Calculated properties

| Crystal | Space group | Case | Functional | Remark | Result |
|---|---|---|---|---|---|
| isolated slab with 6 metal-atom layers built from bulk P21/c ZrO₂ in the (-111) orientation | - | clean surfaces, 1 Be substituting for Zr and 1 O vacancy per 44 Å² cell, dopants in the surface cation layer | r2SCAN+rVV10 | not checked against measurements | mean effective coordination number (ECoN) of Be 3.0; average nearest-neighbor bond length of Be 1.575 Å; mean QTAIM charge of Be 1.73 e; min. V_O–Be spacing 2.60 Å; change in bond vectors far from the dopant atoms (mean) 0.01 Å |
| Mo | Im-3m | Mn_Mo-H_i pair, 108 atoms in the defect-free supercell | r2SCAN | not checked against measurements; the functionals find different magnetic states; this functional magnetizes the host in some of these cells, perhaps spuriously | maximum binding energy among the configurations examined (attraction positive) 0.276 eV |